1. monoclinic CaSrGe2Se4 (space group P2/m, No. 10), +2.4% biaxial strain in the (001) plane, other dimensions held: HSE06 hybrid DFT calculated Eg^dir 1.942 eV
2. rhombohedral barium strontium scandium oxide BaSr2Sc4O9 (space group R-3m, No. 166): DFT (PBEsol) (remark: doubtful: the cell and its end members may not have kept one structure) E_mix (ref. Ba3Sc4O9 and Sr3Sc4O9, both R-3m) -7.171 meV per atom
3. rhombohedral lithium radium antimonide Li4RaSb2 (space group R-3m, No. 166): PET-MAD-S 1.6 (machine-learned potential) bulk modulus B0 28 GPa
4. tetragonal Hf10ZnCd intermetallic (space group I4/mmm, No. 139): PET-OMat-S (machine-learned potential) bulk modulus B0 96 GPa
5. monoclinic ZrO2 (space group P21/c), -1.2% uniaxial strain along [010]: DFT (PBEsol) strain energy 1.202 meV per atom, uniaxial stress (tension positive) -2.670 GPa
6. monoclinic CdRbClBr2 (space group P2_1/m, No. 11), +0.75% biaxial strain in the (001) plane: HISS calculated band gap Eg 4.82 eV
7. cubic cesium gold chloride Cs4AuCl3 (space group Pm-3m, No. 221): r2SCAN meta-GGA average electron effective mass 0.69 mₑ
8. HfTi2In (space group Pmmm): HSE06 hybrid DFT density of states N(E) averaged over approximately EF ± 0.2 eV 0.816 states/eV per atom, avg. Fermi velocity vF 2.876 10⁵ m/s, Hill shear modulus 53.26 GPa, VRH Young's modulus 137.1 GPa, Poisson's ratio (Voigt–Reuss–Hill average) 0.287, polycrystalline longitudinal elastic wave velocity vl 4.636 km/s